| formula | symmetry | case | method | remark | result | observed |
|---|---|---|---|---|---|---|
| hexagonal vanadium diboride | - | (0001)-plane biaxial strain: -2% | PBEsol | - | density of states within about 0.2 eV of the Fermi level 0.400 states/eV per atom; mean Fermi velocity 5.057 10⁵ m/s; energy relative to the unstrained cell 15.16 meV/atom; mean in-plane stress, positive in tension -16.37 GPa | - |
| Ni3Pt | #225 | - | LDA | - | density of states within about 0.2 eV of the Fermi level 1.913 states/eV per atom; mean Fermi velocity 2.186 10⁵ m/s; largest spin moment on one atom 0.000 μB | - |
| CdSeSnTe | #6 | - | LDA | - | density of states within about 0.2 eV of the Fermi level 0.200 states/eV per atom; shear modulus (Hill average) 20.96 GPa; Young's modulus (Hill average) 54.47 GPa; Poisson's ratio (Hill average) 0.299 | - |
| CFe4OZn4 | #47 | - | PBEsol | - | density of states within about 0.2 eV of the Fermi level 0.785 states/eV per atom; spin polarisation near the Fermi level -53.70 %; largest spin moment on one atom 2.646 μB | - |
| L11 CuNi | #166 | - | PBEsol | doubtful | density of states within about 0.2 eV of the Fermi level 0.853 states/eV per atom; spin polarisation near the Fermi level -14.00 %; largest spin moment on one atom 0.116 μB | - |
| Pb4Pt | #125 | (100)-plane biaxial strain: -1.5% | PBE | - | density of states within about 0.2 eV of the Fermi level 0.513 states/eV per atom; energy relative to the unstrained cell 2.655 meV/atom; mean in-plane stress, positive in tension -0.957 GPa | - |
| ordered Hf0.25Ti0.75N | #166 | +2% [0001] uniaxial strain | r2SCAN | - | density of states within about 0.2 eV of the Fermi level 0.374 states/eV per atom; energy relative to the unstrained cell 4.978 meV/atom; uniaxial stress, positive in tension 8.219 GPa | - |
| Au2Bi2PNCl2 | R3m | at 3 GPa | vdW-DF-C09 | - | density of states within about 0.2 eV of the Fermi level 0.332 states/eV per atom | - |
| Mo2PdPt3 | #25 | - | PBEsol | - | density of states within about 0.2 eV of the Fermi level 0.611 states/eV per atom | - |
| potassium hexafluoroiridate(IV) | #164 | - | optB88-vdW | - | density of states within about 0.2 eV of the Fermi level 0.741 states/eV per atom; spin polarisation near the Fermi level -97.50 %; largest spin moment on one atom 0.662 μB | - |
| AgClNiP | #160 | - | LDA | doubtful: the average over energy may be far from the value at the Fermi level itself, and can even change the other way | density of states within about 0.2 eV of the Fermi level 0.614 states/eV per atom | - |
| manganese aluminum | #221 | +1.5% [110]/[001] shear strain | PBEsol | - | density of states within about 0.2 eV of the Fermi level 0.995 states/eV per atom; mean Fermi velocity 2.636 10⁵ m/s; spin polarisation near the Fermi level -82.09 %; largest spin moment on one atom 1.811 μB; energy relative to the unstrained cell 0.952 meV/atom; shear stress 1.639 GPa | unstrained MnAl (τ, P4/mmm): ordered moment = 1.94 μB (for Mn) |